Simulation summary

Calculations on ScInAl2O6 in R3 with GGA-PBEsol yield a ΔH_mix relative to InAlO3 (R32) and ScAlO3 (R32) of -0.740 meV per atom.